Crystal & Space group & Method & Remark & Result \\
\hline
NaLa$_{2}$CsTe$_{4}$ & P2/m & DFT (r2SCAN) & without LO-TO splitting & maximum zone-center phonon frequency (no LO-TO splitting) 148 cm-1 \\
AgCuSc2S4 & I-42m & DFT (r2SCAN) & - & mass per unit volume 3.619 g/cm³; mean NN distance 2.378 angstrom; unit-cell parameter a 5.763 angstrom; unit cell dimension c 10.76 angstrom; mean bond length at the Sc site for 4-fold coordination 2.455 angstrom \\